Calculated properties

r²SCAN predicts that VPt6Sb (P4/mmm) has a V magnetic moment of 1.76 Bohr magnetons and a Sb magnetic moment of 0.04 Bohr magnetons.

r²SCAN+SOC gives Na3Sc3ZrS8 (R-3m) a valence-band spin-splitting energy of 0.00 meV, a valence-band spin-splitting coefficient α of 0.00 eV Å, a spin splitting of the conduction band of 0.00 meV and a CB spin-splitting coefficient α of 0.00 eV Å.

r²SCAN predicts that V2Ni9Rh (P4/mmm) has a V–Ni nearest-neighbor distance of 2.40 angstrom, a Ni–Ni nearest-neighbor distance of 2.46 angstrom and a Ni–Rh nearest-neighbor distance of 2.51 angstrom.

r²SCAN+rVV10 gives Ag2PuBr6 (P21/c) a magnetic moment per atom of 0.44 μ_B/atom.

r²SCAN gives SrLa3Ru (Pm-3m) an elastic constant C11 of 57.9 GPa, an elastic constant C12 of 26.0 GPa and an elastic constant C44 of 15.1 GPa.

r²SCAN predicts that Pd8AuBi2 (Imm2) has an EFG tensor eigenvalue V_zz for Bi of 18.7 ×10²¹ V/m², a Bi quadrupolar asymmetry parameter η_Q of 0.88, an absolute value of the nuclear quadrupole coupling constant of bismuth of 190 MHz and a highest ν_NQR(Bi) of 29.6 MHz.

r²SCAN+U predicts that Sr2ScCrO6 (C2/m) has an atomic volume of 12.1 A^3/atom.

r²SCAN+rVV10 predicts that LaY6Te8 (Fm-3m) has a La 5d orbital occupancy per atom of 2.2, a La 4f orbital occupancy per atom of 0.2, a DOS-weighted average of E − E_F over occupied La 4f states of -2.48 eV, an Y 4d orbital occupancy per atom of 2.2, a Te 5s orbital occupancy per atom of 1.6 and a DOS-weighted average of E − E_F over occupied Te 5s states of -12.44 eV.

r²SCAN predicts that Pt6AuAl (P4/mmm) has an average volume of platinum atoms by Bader partitioning of 16.9 Å^3, an average volume of gold atoms by Bader partitioning of 15.8 Å^3 and an average volume of aluminum atoms by Bader partitioning of 4.8 Å^3.

r²SCAN predicts that YScCr2B8 (Pmc21) (remark: metallic, and in good metals electrons carry most of the heat) has a ratio of bulk modulus to shear modulus of 0.98, a v_l of 10.2 km s⁻¹, a transverse sound velocity of 6.69 km s⁻¹, an average sound velocity of 7.32 km s⁻¹, a θ_D of 1032 K and an amorphous limit of the lattice thermal conductivity of 2.9 W m-1 K-1.

r²SCAN predicts that V14WRu (Cmmm) has an average V Bader charge of 0.20 e, an average W Bader charge of -1.16 e and an average Ru Bader charge of -1.67 e.

r²SCAN+rVV10 gives NaSn2SbBr8 (P2/m) an atomic volume of 33.1 A^3/atom.

r²SCAN predicts that Ba3Hf2O5S2 (I4/mmm) has a shear modulus of elasticity of 62.4 GPa, a Young's modulus (Y) of 154 GPa, a Poisson's ratio ν of 0.24, a calculated density of 6.91 g cm⁻³, a bulk modulus B of 93.2 GPa and a Ranganathan–Ostoja-Starzewski anisotropy index of 0.86.

r²SCAN gives YbCdGe (P-62m) a D(E_F) of 0.15 per eV per atom.

r²SCAN+rVV10 gives C26H46O4 (P-1) a formation enthalpy of -0.22 eV atom⁻¹.

r²SCAN predicts that Ti2MnCoIr2Ga2 (P-4m2) has a Mn spin moment magnitude (with SOC) of 3.58 Bohr magnetons, a Co spin moment magnitude (with SOC) of 1.64 Bohr magnetons and a total spin magnetic moment with spin-orbit coupling of 1.81 μB per formula unit.